| Compound | Theory | Result |
|---|---|---|
| As substituting for Si in the amorphous Ti0.50(Si,Ge)0.50 contact film on Si0.5Ge0.5 (site 22 with 7 Ti, 1 Ge and 1 Si neighbors, wide sample 4) | HSE06 + SOC | segregation energy from the bulk -1.01 eV; shift of the electron barrier 0.000 eV |
| oxygen on a monolayer of Mo on W(110), after 3 L of O2 at 350 K | kinetic Monte Carlo on the mean of r2SCAN and BEEF-vdW | oxygen coverage 0.30 ML |
| insertion of SiF(OH) into the H3Si–OH bond | MP2 (PySCF) | insertion barrier 33.96 kJ/mol |
| B_Si at the a-Ti0.50Si0.50/Si contact (plane 3, site 1, 4 Si neighbours, sample 14) | HSE06 + SOC | segregation energy from the bulk -0.68 eV; shift of the electron barrier 0.425 eV |
| C-doped Cu Σ17(530) grain boundary (interstitial site 1) | r2SCAN (our DFT code, on a learned potential's structure, mesh ang: 45) | segregation energy per defect -0.64 eV; boundary energy 0.66 J/m² |
| Σ11(332) GB in Mo with interstitial S at site 2 | PET-MAD (a learned potential) | segregation energy per defect -2.04 eV; excess volume 0.659 Å |
| O_ads on Ru/Rh(111) capped with one monolayer of Ir (strain = +2%) | BEEF-vdW (Quantum ESPRESSO, free layers: 2, k points: 12, layers: 4) | O adsorption energy at 1/4 ML -1.49 eV; change in work function at 1/4 ML 0.21 eV |
| chemisorbed O on 1 ML Rh/Ru(0001) strained by +4% | the mean of r2SCAN and BEEF-vdW | O adsorption energy at 1/4 ML -1.95 eV; change in work function at 1/4 ML 0.41 eV; energy of swapping the top two layers under oxygen -0.020 eV/atom |
| Si0.5Ge0.5/amorphous Ni0.50(Si,Ge)0.50 interface (sample 4) with As in place of Si at site 1 of layer 2 (neighboring atoms: 3 Ge and 1 Si) | DFT (r2SCAN) | volume added by the dopant 2.70 Å³; energy left once the dopant is taken out 0.0059 eV; volume change left once the dopant is taken out, in size 0.37 Å³ |
| a Σ5(210) grain boundary in Cu with S in hole 1 | r2SCAN (our DFT code, on a learned potential's structure, mesh ang: 32) | segregation energy per defect -1.20 eV; boundary energy -0.34 J/m² |
| antimony replacing silicon at site 4 (surrounded by 1 Co and 4 Si) in atomic plane 2 of sample 2 of an amorphous Co0.50Si0.50 contact on silicon | HSE06 (VASP, unrelaxed, spin: True, spin orbit: False) | segregation energy from the bulk -1.06 eV; shift of the electron barrier -0.370 eV |
| B hopping along Si⁰-Si¹⁺-O at a Si(001)/SiO2 interface, model A (entry 29: Si-Si 2.37 Å, Si-O-Si 141°) at -1.2% strain | HSE06 (VASP, on relaxed structures) | formation energy relative to the atom in crystalline Si 1.28 eV |
| interfacial Si hop via Si⁰-Si³⁺-O in Si(110)/SiO2 (model A, entry #7, 2.34 Å Si-Si bond, 131° Si-O-Si angle) | r2SCAN (CP2K, relaxed, arrangements: 3) | energy change in the hop 0.000 eV |
| amorphous Ti0.33(Si,Ge)0.67 contact to Si0.5Ge0.5 (sample 1) with one Ge atom in the film (site 7, coordinated to 4 Ti and 2 Ge) replaced by P | HSE06 + SOC | segregation energy from the bulk -1.56 eV; shift of the electron barrier -0.059 eV |
| Ru (10-13) grain boundary with O at interstitial site 1 | r2SCAN (VASP, on a learned potential's structure, cutoff ev: 450, mesh ang: 32, semicore: True) | segregation energy per defect -0.91 eV |
| As for Si in the film (site 1, with 1 Ti and 3 Si as neighbours) at a contact of amorphous Ti0.50Si0.50 on Si, sample 4 | HSE06 + SOC | segregation energy from the bulk -0.88 eV; shift of the electron barrier -0.036 eV |